{"formula": "hydroxylated monoclinic (-111) HfO2 with surface densities of 2.3 × 10¹⁴ cm⁻² terminal OH, 2.3 × 10¹⁴ cm⁻² bridging OH and 2.3 × 10¹⁴ cm⁻² H2O", "case": "surface Hf atom (bonded to 6 O, and to N of the adsorbate; 1.9 Å below the adsorbate-free surface's top heavy atom) beside reacted Hf(NMe2)4 (split into C6H19HfN3 (with H from the slab, on Hf and O) and C2H7N (with H from the slab, with no bond to the surface)), adsorption density 0.76 nm⁻²", "xc": "r²SCAN on r²SCAN+rVV10 geometries", "remark": "other products may be lower", "Bader charge on Hf in the ground state [e]": 2.61, "final-state partial charge on Hf from Bader analysis, including the charge of the core hole [e]": 2.73}
{"formula": "low-cristobalite SiO2(101) (single-silanol coverage: 4.9 nm⁻²)", "case": "band of the Si-O stretch of O bonded to Hf and Si (mixed with the antisymmetric Hf-O stretch of O bonded to Hf and Si; the lower in wavenumber of 2 such; one mode per cell) at the reacting site after the step Hf-O-H* + SiMe3(NMe2) → Hf-O-SiMe3* + HNMe2 (earlier: HfCl4 binds at O-H and loses Cl as HCl, then H2O replaces the grafted group's Cl with OH, releasing HCl (three times)), slab model with a cell area of 1.6 nm²", "xc": "rev-vdW-DF2", "remark": "another conformer than in r2SCAN+rVV10; the product may have lower forms", "mean length of the bonds involved in the stretch [Å]": 1.673}